First-principles data

Calculations on the (100) surface of MgCu2SiS4 (I-42m) (10.8 Å film) with r2SCAN meta-GGA yield a surface energy of 1.08 J/m2.